DFT results

Calculations on the (010) surface plane of orthorhombic MnNiGe (#62) (7.3 Å thick film) with N12 yield a calculated VBM–CBM gap of 0.0 eV.
With PBEsol, we obtain for orthorhombic SrPtCuAl5(010) surface (Imm2) (7.3 Å thick) a calculated VBM–CBM gap of 0.0 eV.
With HISS, we obtain for LiRaFeF$_{6}$ (#149) a calculated VBM–CBM gap of 6.5 eV.
With HSEsol, we obtain for In$_{3}$Ga$_{2}$PSb$_{4}$ (#160) a calculated VBM–CBM gap of 0.0 eV.
Calculations on the (110) surface of TlInF3 (C2/m) (8.4 Å film) with HSEsol yield a calculated VBM–CBM gap of 3.7 eV.
With PBEsol, we obtain for the (001) surface of Au4Si (C2221) (7.8 Å film) a calculated VBM–CBM gap of 0.0 eV.
Calculations on the (0001) surface plane of Pd$_{3}$Te$_{2}$ (#155) (5.3 Å thick film) with r²SCAN yield a calculated VBM–CBM gap of 0.0 eV.
With PBEsol+DMFT, we obtain for Ca$_{2}$Rh$_{2}$Fe$_{2}$AsP$_{3}$ (#5) a calculated VBM–CBM gap of 0.0 eV.
Calculations on the (100) surface of CaWO4 (I41/amd) (11.0 Å film) with HISS yield a calculated VBM–CBM gap of 6.8 eV.
Calculations on ordered HfTe$_{1.75}$S$_{0.25}$ (#156) with HISS (remark: doubtful) yield a calculated VBM–CBM gap of 0.3 eV.
Calculations on Sr$_{2}$RuH$_{6}$ (#225) with rMS-RPBEl yield a calculated VBM–CBM gap of 2.6 eV.
Calculations on Ge6Si5C (Cm) with PBEsol yield a calculated VBM–CBM gap of 0.0 eV.